Calculated properties

SbGaP₂ in P3m1 by DFT (LDA) => energy of formation 0.08 eV/atom
Cd₃Mg₃P₄ in P4̄2m by DFT (LDA) (remark: doubtful: it includes the strain energy of another functional's geometry) => energy of formation -0.16 eV/atom
Ba7CaZr8O24 in Pm-3m by DFT-PBE => energy of formation -3.28 eV/atom
NbTaHfN₃ in P3m1 by PET-OMat-S (machine-learned potential) => energy of formation -1.23 eV/atom
moissanite-6H (SiC) by WC (remark: doubtful: it includes the strain energy of another functional's geometry) => energy of formation -0.26 eV/atom; vs experiment: formation enthalpy -65.2 kJ/mol (6H, 298 K)
MoWO₆ in Cmm2, relaxed from Cmm2 form 2 by SCAN (remark: doubtful: a label or description may not fit the structure that was computed) => energy of formation -2.19 eV/atom
Cr2ZrTiN4 in Pmm2 by DFT-r2SCAN (remark: doubtful: it includes the strain energy of another functional's geometry) => energy of formation -1.33 eV/atom
SrCa2Pd3O6 in Cmmm by DFT-r2SCAN (remark: doubtful: it includes the strain energy of another functional's geometry) => energy of formation -1.80 eV/atom
In₂TlP₃ in P3m1 by DFT-PBEsol => energy of formation -0.07 eV/atom
Y2Sc2InN5 in R3m by RPBE (remark: doubtful: it includes the strain energy of another functional's geometry) => energy of formation -1.37 eV/atom
InAlSc₄N₆ in Pm by PW91 (remark: doubtful: it includes the strain energy of another functional's geometry) => energy of formation -1.39 eV/atom
GaNiLa₂Sb₄ in P4̄m2 by PET-OMat-S (machine-learned potential) => energy of formation -0.65 eV/atom
Sc₂Y₃BN₆ in Cm by DFT-r2SCAN => energy of formation -1.57 eV/atom
W₂Nb₂S₄Te₃Se, two-dimensional crystal by DFT-r2SCAN (remark: doubtful: it includes the strain energy of another functional's geometry) => energy of formation -0.67 eV/atom
LaCaC₁₂ in P4/mmm by optB88-vdW (remark: doubtful: it includes the strain energy of another functional's geometry) => energy of formation 1.53 eV/atom
PbCsI₂Br in P4/mmm by revPBE+D3 => energy of formation -1.47 eV/atom
Mn₂HfSr₃O₉ in P4/mmm by DFT-PBEsol (remark: not the ground state) => energy of formation -2.70 eV/atom
FeNi in P4mm, Cmm2 starting geometry by DFT-PBE => energy of formation -0.04 eV/atom
Ca₂Sb in I4/mmm by PET-MAD-S 1.6 (machine-learned potential) => energy of formation -1.06 eV/atom
Li₂Ge₂O₅ in Ccc2 by DFT-PBE => energy of formation -1.83 eV/atom
AlGaAg₂O₄ in P3̄m1 by DFT-PBEsol => energy of formation -1.69 eV/atom
CoFe₄Li₃O₈ in P1̄ by PBE+U => energy of formation -1.81 eV/atom
Eu₂SeTe in P4/mmm by MACE-MPA-0 (machine-learned potential) => energy of formation -1.84 eV/atom
Re₂Sn₂SeTe₇ in P3m1 by DFT (LDA) (remark: doubtful: it includes the strain energy of another functional's geometry) => energy of formation 0.17 eV/atom